Calculated properties

MoW₃Se₇Te in Pm, No. 6, Cl substituting for Se (ClSe) (site 5 of 7), substituted fraction x = 1/28; r2SCAN+D3(BJ)+SOC (remark: doubtful: it includes the strain energy of another functional's geometry); substitution energy 1.07 eV
strontium oxychloride in P6₃mc, No. 186, K substituting for Sr (KSr) (10-fold site), substituted fraction x = 1/16; LDA (remark: doubtful: it includes the strain energy of another functional's geometry); substitution energy 4.73 eV
RuCaSr₂O₆ in P2₁/c, No. 14, Ir substituting for Ru (IrRu), substituted fraction x = 1/4; PET-OMat-S (machine-learned potential); substitution energy 0.69 eV
In₂YCsCl₆ in R3, No. 146, Tl substituting for In (TlIn) (site 2 of 2), substituted fraction x = 1/6; LDA (remark: doubtful: it includes the strain energy of another functional's geometry); substitution energy -0.36 eV
Cu₃NiZr₂Si₄ in P-4m2, No. 115, Ag substituting for Cu (AgCu) (site 1 of 3), substituted fraction x = 1/12; PBEsol; substitution energy 1.24 eV
ZnHg₃S₄ in P-43m, No. 215, Cd substituting for Zn (CdZn), substituted fraction x = 1/4; r2SCAN+rVV10 (remark: doubtful: it includes the strain energy of another functional's geometry); substitution energy 0.36 eV
orthorhombic copper germanate in Pmma, No. 51, Pt substituting for Cu (PtCu), substituted fraction x = 1/6; TM (remark: not the ground state; doubtful: it includes the strain energy of another functional's geometry); substitution energy 1.30 eV
CdI2-type zirconium ditelluride, K substituting for Zr (KZr), substituted fraction x = 1/9; r2SCAN (remark: doubtful: it includes the strain energy of another functional's geometry); substitution energy 3.39 eV
InCr4CoSe8 in I-4m2, Br substituting for Se (next to 3 Cr and 1 In), 1 in 16; SevenNet-l3i5 (machine-learned potential); substitution energy 0.22 eV
W2Ru5Co in Amm2, Mo substituting for W (site 1 of 2), 1 in 8; PET-OMAD-S (machine-learned potential); substitution energy 0.06 eV
Al₄InYN₆ in Cm, No. 8, Ge substituting for Al (GeAl) (site 1 of 2), substituted fraction x = 1/12; PET-OMAD-S (machine-learned potential); substitution energy 2.23 eV
Ga₂ZnSiAs₄ in I-42m, No. 121, In substituting for Ga (InGa), substituted fraction x = 1/10; MACE-MPA-0 (machine-learned potential); substitution energy 0.40 eV
CdZnSi2As4 in I-4, Tl substituting for Cd, 1 in 5; r2SCAN+rVV10 (remark: doubtful: it includes the strain energy of another functional's geometry); substitution energy 1.67 eV
SiO2 in P1, Sn substituting for Si (site 1 of 4), 1 in 16; r2SCAN (remark: doubtful: it includes the strain energy of another functional's geometry); substitution energy 5.07 eV
Al₄Ni₂PtIr in Cm, No. 8, Cu substituting for Ni (CuNi) (next to 8 Al, 4 Ir, 1 Ni and 1 Pt), substituted fraction x = 1/8; r2SCAN; substitution energy 0.68 eV
NiMoNb₂ in P4/mmm, No. 123, Ta substituting for Nb (TaNb), substituted fraction x = 1/16; r2SCAN+SOC (remark: doubtful: it includes the strain energy of another functional's geometry); substitution energy -0.33 eV
stannite Cu2ZnSiTe4 in I-42m, As substituting for Zn, 1 in 4; MACE-MPA-0 (machine-learned potential); substitution energy 1.93 eV
Mo₂WZrS₈ in P-6m2, No. 187, Re substituting for Mo (ReMo), substituted fraction x = 1/6; OFR2 (remark: doubtful: it includes the strain energy of another functional's geometry); substitution energy 1.67 eV
copper indium telluride in I-42d, No. 122, Pb substituting for Cu (PbCu), substituted fraction x = 1/8; r2SCAN (remark: doubtful); substitution energy 1.08 eV
tantalum disilicide in P3₁12, No. 151, Bi substituting for Ta (BiTa), substituted fraction x = 1/9; LAK (remark: doubtful: it includes the strain energy of another functional's geometry); substitution energy 7.45 eV
ZnNi₁₄Nb in P4/mmm, No. 123, Ru substituting for Ni (RuNi) (site 4 of 5), substituted fraction x = 1/28; SevenNet-0 (machine-learned potential); substitution energy 0.71 eV
Ga₄NP₂As in Cm, No. 8, C substituting for N (CN), substituted fraction x = 1/4; LDA (remark: doubtful: it includes the strain energy of another functional's geometry); substitution energy 2.39 eV
YCaS₂ in P6₃/mmc, No. 194, Sr substituting for Ca (SrCa), substituted fraction x = 1/8; r2SCAN+SOC (remark: doubtful: it includes the strain energy of another functional's geometry); substitution energy 0.04 eV
Cd₅Rb₂As₄ in Cmcm, No. 63, Ag substituting for Cd (AgCd) (site 3 of 3), substituted fraction x = 1/20; MACE-MPA-0 (machine-learned potential); substitution energy 0.36 eV